## Li₂CoGa₈ (space group #123)
r²SCAN results
magnetization M: 0.00 μB per atom

## LaCuSbO (space group P4/nmm)
r²SCAN results
bulk modulus: 70 GPa

## AgCuAl₂O₄ (space group #187)
r²SCAN results
volume per atom: 10.5 Å^3/atom

## Sc₂GeO₅ (space group #15)
HSE06 results
Λ50 at 300 K (phonon BTE, HSE06): 81.7 nm
directionally averaged lattice thermal conductivity κL of the isotopically pure crystal at 300 K from the HSE06 phonon BTE: 9.92 W/mK
HSE06-BTE ratio of four-phonon to total scattering for heat-conducting modes at T = 300 K: 3.0 %
lattice thermal conductivity along the most conductive direction at 300 K from the Boltzmann transport equation with HSE06: 10.73 W/mK

## BaCa₂MgSi₂O₈ (space group #147)
r²SCAN results
fraction of the positive contribution to thermal expansion canceled by modes with negative Grüneisen parameters at 300 K (r2SCAN): 0.00 %
αV/3 at 300 K (r2SCAN, full QHA): 10.6 ppm/°C
mean linear CTE (300–1000 K) mismatch with 5 × 10⁻⁶/K (r2SCAN): 6.6 ppm/°C

## ilmenite-type AgBiO₃
r²SCAN results
shear modulus: 11 GPa
elastic modulus: 32 GPa

## PtAg₂ (space group #71), spin-orbit: if heavy
the Boltzmann equation for a metal (r2SCAN, scaled by Ziman's formula, with PBEsol's spin-orbit correction) results
r2SCAN Ziman electron-phonon resistivity at 77 K, SOC-corrected where applicable: 0.81 uOhm cm

## Tl₂PdSe₂ (space group #55)
r²SCAN results
formation energy per atom: -0.45 eV atom⁻¹